formula; symmetry; case; method; remark; result; experiment
UAsS(100) surface; I4/mmm; 3.8 Å film; DFT-LDA; -; "density of states within about 0.2 eV of the Fermi energy 2.333 states/eV per atom; spin polarisation near the Fermi level 91.20 %; largest atomic spin magnetic moment 1.664 μ_B"; -
Na2SnBr4; Cmmm; In substituting for Sn, 1 in 4; HSE06 hybrid DFT; -; "a-axis length 8.522 angstrom; unit cell dimension b 12.21 angstrom; c 4.299 angstrom; ⟨d⟩ from the doped site to its 6 NNs 2.926 angstrom; ΔV/V (per-atom volumes) -0.517 %"; -
ZnCdMgTe3; -; (010) slab, about 9 Å thick (on the ordered crystal's own axes), with S for the outermost Te; HISS; -; theoretical energy band gap 2.7 eV; -
Fe4Pd5; I4/mmm; (100) surface, 8.0 Å film; HSE12; -; vacuum work function 4.1 eV; -
ordered Mg0.125Hg0.5Zn0.375S; P3m1; neutral v_Hg (site 4 of 4), 48-atom cell, from the pure elements; r2SCAN+rVV10; -; defect formation enthalpy ΔHf 2.6 eV; -
AgYSrSSe2; Cmcm; -; r2SCAN+rVV10; -; CBM effective mass 0.63 m₀; -
Ir3MgSr2Sb4; P-4m2; neutral v_Sr, 30-atom cell; rMS-RPBEl; -; density of states within about 0.4 eV of the Fermi energy 0.566 states/eV per atom; -
NiV3; Pm-3n; Nb_V, 1 in 24; PET-MAD-S 1.6 (machine-learned potential); -; energy of substitution 0.4 eV; -
HfZrV2C3N; P2/m; -; DFT (PBEsol); -; cell volume per atom 10 Å^3/atom; -
BiMnCuSe3(010) surface; P21/m; 7.8 Å film; r2SCAN meta-GGA; not the ground state; theoretical energy band gap 0.9 eV; -
ordered InTe0.4Se0.4S0.2; R3m; Cl_S, 1 in 4; DFT (PBEsol); -; density of states within about 0.4 eV of the Fermi energy 0.422 states/eV per atom; -
TaMgCaN3(001) surface; P21/m; 7.7 Å film; DFT (PBEsol); -; VBM depth below vacuum 4.9 eV; -
Al3FeZr3Si2; P-62m; -; DFT (PBEsol); -; cell volume per atom 16 Å^3/atom; -
ordered Cd0.875Zn0.125Se0.625Te0.375; Pm; P_Se (site 2 of 5), 1 in 10; r2SCAN meta-GGA; -; energy of substitution 2.1 eV; -
VMo5Ge2; P-4m2; neutral O interstitial, 32-atom cell; HSE06 hybrid DFT; -; density of states within about 0.4 eV of the Fermi energy 0.420 states/eV per atom; -
ordered LaGa0.5Al2.5(010) surface; Amm2; 9.9 Å film; HSE06 hybrid DFT; -; theoretical energy band gap 0.0 eV; -
InGa5As5Sb; Pm; -; mBJ; -; "theoretical widest band gap in the vicinity of the Fermi level 0.699 eV; theoretical energy gap between occupied and unoccupied states 0.699 eV"; -
AgCuZnSnTe4; I-4; Au substituting for Zn, 1 in 5; MS1; doubtful: it includes the strain energy of another functional's geometry; energy of substitution 0.6 eV; -
GeO2(001) surface; C2/m; 10.6 Å film; AM05; -; conduction band minimum below the vacuum level 5.5 eV; -
ZrCo2Si2; I4/mmm; Ge_Si, 1 in 10; r2SCAN meta-GGA; -; "a-axis length 3.726 angstrom; c 9.642 angstrom; ⟨d⟩ from the doped site to its 5 NNs 2.309 angstrom; ΔV/V (per-atom volumes) 0.793 %"; -
sphalerite (ZnS); -; Rh_Zn, 3.7% Rh; DFT (PBEsol); doubtful; theoretical widest band gap in the vicinity of the Fermi level 0.570 eV; undoped ZnS (sphalerite, F-43m): band gap = 3.6 eV (at Γ)
Y3NiAlS7; P63; As substituting for S (site 3 of 3), 1 in 14; r2SCAN meta-GGA; -; "a-axis length 9.574 angstrom; c 6.205 angstrom; ⟨d⟩ from the doped site to its 5 NNs 2.722 angstrom; ΔV/V (per-atom volumes) 0.792 %"; -
CdAg2SiS4; Pmn21; Nb_Ag, 1 in 8; OFR2; -; "net μ_spin per cell 3.926 μ_B; largest atomic spin magnetic moment 2.038 μ_B"; -
ZrGeO4; C2/c; In_Ge, 1 in 4; r2SCAN meta-GGA; -; "a-axis length 7.034 angstrom; unit cell dimension b 10.59 angstrom; c 4.978 angstrom; ⟨d⟩ from the doped site to its 4 NNs 2.035 angstrom; ΔV/V (per-atom volumes) 3.950 %"; -
Ti5Ge3; P63/mcm; -; r2SCAN+SOC; -; density of states within about 0.4 eV of the Fermi energy 0.670 states/eV per atom; -
Mg3BN3; P4/mmm; neutral v_Mg (4-fold site), 56-atom cell, from the pure elements; r2SCAN+rVV10; -; defect formation enthalpy ΔHf 4.8 eV; -
Ag3CuCs4O4; Fmm2; -; r2SCAN meta-GGA; -; Debye temperature from elastic constants 151.5 K; -
VMgN2(10-10) surface; R-3m; 4.2 Å film; DFT (PBEsol); -; theoretical energy band gap 0.0 eV; -
Pd3Rh(100) surface; I4/mmm; 3.9 Å film; DFT (PBEsol); -; largest atomic spin magnetic moment 0.000 μ_B; -
CrB-type GaLa(100) surface; Cmcm; 8.9 Å film; r2SCAN meta-GGA; -; vacuum work function 2.9 eV; -
Sc5Y2N7(100) surface; C2/m; 10.2 Å film; HSE06 hybrid DFT; -; VBM depth below vacuum 3.3 eV; -
MgVI4; P2/m; -; HISS; doubtful; directionally averaged hole effective mass (harmonic mean) 3.280 m₀; -